Computed values

DD-PBE0 on HSE06 geometries predicts that potassium replacing gallium (K_Ga) in monoclinic Ga2O3 (charge +1, spin 3/2, on the Ga site with 4 O at a mean 1.84 Å, about C1 symmetry, nucleus: K with 6 O at 2.22 to 3.22 Å, part of the defect, 2.22 Å from the atom with the most spin) (remark: a lower, rearranged state exists) has a spin density integrated over the atom's Voronoi cell of 0.049 electrons.